formula	case	theory	remark	result
reaction Rh(cod)(Cp)* → Rh(cod)* + (Cp)* on Rh(111) precovered with 1.3 (Cp) per nm²	1.57 nm² cell, cod: 1,5-cyclooctadiene	harmonic transition-state theory on rev-vdW-DF2	this method missed its lab check on clean surfaces' barriers; the path may rise further; any barrier to entering the layer is left out; only an estimate, as no saddle converged; may be too fast, as any rise to the separated fragments isn't counted	log10 of the reactive uptake coefficient at 300 °C, excluding site blocking by the layer -0.1
(101) surface of α-cristobalite SiO2 with 4.9 Q³ silanols/nm²	band of the umbrella of CH3 bonded to O (mixed with the antisymmetric deformation of CH3 bonded to O; 3 modes per cell) at the reacting site after the step O-H* + Si(nPr)(OMe)3 → O-Si(nPr)(OMe)2* + MeOH, slab model with a cell area of 1.6 nm²	DFT (PBEsol)	not checked against measurements; the product may have lower forms	integrated IR absorption intensity per cell, polarised along the surface normal 2.2 km/mol
amorphous In-Ga-Zn oxide (In:Ga:Zn = 1:3:2)	Ga atom (neighbours O at 1.82, 1.85 and 1.86 Å; nearest metal Ga at 3.04 Å; 1.83 Å from the defect) with the most spin in its sphere at an O vacancy with one H 3.6 Å away (charge 0; as H on metal; the missing O was bonded to 1 Ga and 3 Zn; the metals nearest to the vacant site are Zn at 1.4 Å, Ga at 1.8 Å, Ga at 3.2 Å, Zn at 3.4 Å and Ga at 3.6 Å)	HSE06 on r2SCAN geometries	not checked against measurements; a learned potential made the glass; this method's Ga and In couplings were 30 to 70% too small in two measured radicals; the isotropic part lacks core polarization; this form is never the stable one in HSE06	⁶⁹Ga Fermi-contact hyperfine constant 1601 MHz; smallest-magnitude principal value of the ⁶⁹Ga hyperfine tensor 1529 MHz; intermediate-magnitude principal value of the ⁶⁹Ga hyperfine tensor 1533 MHz; largest-magnitude principal value of the ⁶⁹Ga hyperfine tensor 1740 MHz
bare Cu(100) slab	N atom (bonded to 2 C and Si, and to Cu of the surface; one of 2 alike) of intact adsorbed SiMe2(NMe2)2, adsorbate coverage of 0.99 per nm²	r2SCAN on r2SCAN+rVV10 geometries	the hole is probably overscreened in this small cell	q_Bader(N) with the core hole (hole charge included) -1.31 e; extra electrons in the adsorbate's Bader volumes with the core hole relative to the ground state (overestimate of charge transfer) 0.40